Calculated properties

Within ωB97M-V/SMD//B3LYP-D4, the Zr(OH)3-OZr(OH)3 cluster model of ZrO2 at the second transition state of zirconium–oxygen bond scission by HF2⁻ in aqueous medium (3 further explicit waters, etchant at 1 mol/L, a path on which the metal first binds the new group; at this point: Zr-F forms) is found to have a Wiberg bond index (WBI) for the Zr-O bond to the departing group of 0.43 and a bond order (Wiberg) of the nascent Zr–F bond of 0.11. the first intermediate in the aqueous cleavage of the Zr-O bond of ZrF3-OSi(OH)3 (a cluster model of a silicate of Zr) by HF2⁻ (3 further explicit waters, etchant at 1 mol/L, a path on which the metal first binds the new group; at this point: with the bond whole and a new group other than water on the metal) was studied in ωB97M-V/SMD//B3LYP-D4, where its Wiberg bond index (WBI) for the Zr-O bond to the departing group equals 0.70, its q_IAO(central Zr) equals 1.85 e and its IAO charge on the leaving O equals -0.98 e. the third transition state for Zr–O bond cleavage in ZrF3-OZr(OH)3 (ZrO2 cluster model) by H3PO4 in water (3 further explicit waters, etchant at 1 mol/L, a path on which the metal first binds the new group; at this point: Zr-O forms) was studied in ωB97M-V/SMD//B3LYP-D4, where its Wiberg bond index (WBI) for the Zr-O bond to the departing group equals 0.42 and its bond order (Wiberg) of the nascent Zr–O bond equals 0.09. Within ωB97M-V/SMD//B3LYP-D4, the third transition state in the aqueous cleavage of the Zr-O bond of Zr(OSiH3)2(OH)-OSiH3 (a cluster model of a silicate of Zr) by HF2⁻ (3 further explicit waters, etchant at 1 mol/L, a path on which the metal first binds the new group; at this point: H transfer) is found to have a Wiberg bond index (WBI) for the Zr-O bond to the departing group of 0.39, a q_IAO(central Zr) of 1.74 e and an IAO charge on the leaving O of -0.94 e.